* ZnCdIn4O8 in F-43m: PBE ΔH$_{mix}$ relative to CdIn$_{2}$O$_{4}$ (Fd-3m) and ZnIn$_{2}$O$_{4}$ (Fd-3m) 9.733 meV per atom